Computed values

At the r2SCAN+rVV10 level, an unsupported 16-cation-layer Hf$_{0.5}$Zr$_{0.5}$O$_{2}$ (011) slab cleaved from the monoclinic P21/c phase (Hf and Zr in alternate planes, bare) (remark: not checked against measurements) shows an avg. bond length (cation layer no. 13 from the higher-vacuum-level surface) of 2.136 angstrom, an avg. bond length (cation layer no. 14 from the higher-vacuum-level surface) of 2.131 angstrom, an avg. bond length (cation layer no. 15 from the higher-vacuum-level surface) of 2.131 angstrom and an avg. bond length (cation layer no. 16 from the higher-vacuum-level surface) of 2.070 angstrom.

According to r2SCAN+rVV10, a free-standing (011) film of 16 cation layers cut from polar orthorhombic (Pca21) ZrO2 (polar axis c, bare, faces named by its polarization as cut) (remark: not checked against measurements; the film left that phase as it relaxed, and what it became depends on the search) has an average bond length in cation layer 13 from the positive polar surface of 2.136 angstrom, an average bond length in cation layer 14 from the positive polar surface of 2.123 angstrom, an average bond length in cation layer 15 from the positive polar surface of 2.145 angstrom and an average bond length in cation layer 16 from the positive polar surface of 2.118 angstrom.